Simulation summary

bare Mo(110), C atom (bonded to H and 2 C, and to Mo of the surface; one of 2 alike) of intact adsorbed CpH, coverage 0.89 per nm² / RPBE ΔSCF on r2SCAN+rVV10 geometries (remark: not checked against measurements) / core-level C 1s binding-energy shift (relative to C bonded to H and 2 C in gaseous CpH, C-C 1.35 to 1.46 Å, after adding the adsorbate-free surface's work function): -1.37 eV
gaseous SiCl3(hfac), name: trichloro(hexafluoroacetylacetonato)silane / ωB97M-V without VV10//ωB97X-D3(BJ) / magnitude of the dipole moment: 0.91 D